First-principles data

DFT-HSE06 run on Ba2O7SrTi2 (space group I4/mmm, tetragonal) finished: calculated band-gap energy = 3.47 eV
DFT-HSE06 run on HfRaTe3 (space group Cmcm, orthorhombic) finished: calculated band-gap energy = 0.28 eV
DFT-HSE06 run on BaCuSe3Y (space group Pnma, orthorhombic) finished: calculated band-gap energy = 1.62 eV
DFT-HSE06 run on CaCs4Na3SbTe3 (space group C2/m, monoclinic) finished: calculated band-gap energy = 2.04 eV